Calculated properties

r2SCAN meta-GGA gives the MnRhSb6 (001) surface (C2/m) a surface formation energy of 0.69 J m-2. r2SCAN+rVV10 predicts that the Bi3InSe6 (10-17) surface (R3m) has a surface formation energy of 0.48 J m-2. r2SCAN+rVV10 gives the ordered Bi2Se1.5S1.5 (010) surface (Pmc2_1) a surface formation energy of 0.47 J m-2. r2SCAN+rVV10 gives the TbAg3Te3 (2-1-16) surface (R-3) a surface formation energy of 0.51 J m-2. r2SCAN meta-GGA predicts that the MoPd7 (10-1) surface (C2/m) has a surface formation energy of 1.90 J m-2. r2SCAN meta-GGA predicts that the PaZnGa (10-13) surface (P6_3/mmc) has a surface formation energy of 1.47 J m-2. r2SCAN meta-GGA predicts that the CaMgAl3 (101) surface (I-4m2) has a surface formation energy of 1.02 J m-2. r2SCAN meta-GGA predicts that the ScTaB4 (112) surface (Immm) has a surface formation energy of 2.88 J m-2.